Calculated properties

| Compound | System | Theory | Remark | Result |
|---|---|---|---|---|
| Si–Si bond scission by aqueous OH⁻ in SiH₂(OH)-Si(GeH₃)₃ (SiGe cluster model) | 3 further explicit waters, etchant at 1 mol/L, associative path | ωB97M-V/SMD//B3LYP-D4 | this method missed its lab check; in ωB97M-V/SMD it lies below a neighboring minimum, so is no barrier from that side | Gibbs free energy ΔG at 25 °C of the second transition state, in which the Si–Si bond breaks, referenced to infinitely separated reactants 4.3 kJ/mol |
| Si–N bond cleavage by aqueous H₂F₃⁻ in the silicon nitride cluster model Si(NHSiH₃)₂(OH)-NHSiH₃ | 3 further explicit waters, etchant at 1 mol/L, associative path | ωB97M-V/SMD//B3LYP-D4 | this method missed its lab check; in ωB97M-V/SMD it lies below a neighboring minimum, so is no barrier from that side | ΔG(isolated reactants → transition state 2) for cleavage of the Si–N bond at 25 °C 0.3 kJ/mol |
| reaction in which H₂O₂ oxidizes the Ge–Si bond of Ge(OSiH₃)(SiH₃)₂-SiH₃, a molecular model of SiGe underneath its native oxide, in water | 3 further explicit waters, etchant at 1 mol/L, multistep oxidation | ωB97M-V/SMD//B3LYP-D4 | this method missed its lab check; no saddle was found, so a constrained structure stands in for it | ΔG(isolated reactants → transition state 2) for cleavage of the Ge–Si bond at 25 °C 75.0 kJ/mol |
| Si(OH)₃–OSiF₃ + H2O (aqueous Si–O cleavage, SiO₂ cluster model) | 3 further explicit waters, in pure water, associative path | LC-ωPBE-D3(BJ)/SMD//B3LYP-D4 | this method missed its lab check; in ωB97M-V/SMD it lies below a neighboring minimum, so is no barrier from that side | G(TS2) − G(separated reactants) for H transfer at 25 °C 45.3 kJ/mol |
| aqueous-phase ring-opening Si–O cleavage by HF at the Si(OH)₂-O linkage of Si(OH)₂O(SiH₂O)₂ (a cluster model of strained SiO₂) | 3 further explicit waters, etchant at 1 mol/L, associative path | PBE0-D3(BJ)/SMD//B3LYP-D4 | this method missed its lab check; in ωB97M-V/SMD it lies below a neighboring minimum, so is no barrier from that side | ΔG(separated reactants → TS2) for Si–O bond cleavage with transfer of hydrogen at 25 °C 45.0 kJ/mol |
| Si-O scission by H₃PO₄ (aqueous, HSQ cluster model SiH(OSiH₃)₂-OSiH₃) | 3 further explicit waters, etchant at 1 mol/L, associative path | r²SCAN-D4/SMD//B3LYP-D4 | this method missed its lab check; in ωB97M-V/SMD it lies below a neighboring minimum, so is no barrier from that side | ΔG(separated reactants → TS2) for Si–O bond cleavage with transfer of hydrogen at 25 °C 60.4 kJ/mol |
| the aqueous cleavage of the Si-O bond of Si(OH)2F-OSiH3 (a cluster model of SiO2) by water (helped by NH4⁺) | 3 further explicit waters, etchant at 1 mol/L, associative path | ωB97M-V/C-PCM//B3LYP-D4 | this method missed its lab check; in ωB97M-V/SMD it lies below a neighboring minimum, so is no barrier from that side | G(TS2) − G(separated reactants) for H transfer at 25 °C 61.7 kJ/mol; Gibbs energy ΔG of transition state 3 (hydrogen transfer step) with respect to infinitely separated reactants at 25 °C 59.2 kJ/mol |
| the aqueous cleavage of the Si-N bond of Si(NHSiH3)(NH2)2-NH2 (a cluster model of silicon nitride) by HF with H3O⁺ | 3 further explicit waters, etchant at 1 mol/L, its parts already together, associative path | PBE0-D3(BJ)/SMD//B3LYP-D4 | this method missed its lab check; in ωB97M-V/SMD it lies below a neighboring minimum, so is no barrier from that side | Gibbs free energy of TS2 (2 H transfers) relative to the separated reactants at 25 °C -58.4 kJ/mol |